First-principles data

We ran RPBE on rescaled r2SCAN geometries on a free-standing (110) slab, 0.67 nm thick, of W (space group Im-3m) (3-atomic-layer slab, ordered O adsorption on the top side at a coverage of 7 × 10¹⁴ atoms/cm²) (remark: not checked against measurements) and found that its adsorption energy per O atom (against ½ O2, negative if bound, without zero-point energy) is -3.80 eV.